Simulation summary

[r2SCAN (Freysoldt)] threefold vacancy beside La in polar HfO2 at Δμ(O) = −3 eV (remark: Fermi level 2 eV below the conduction edge): formation energy of the defect = 2.76 eV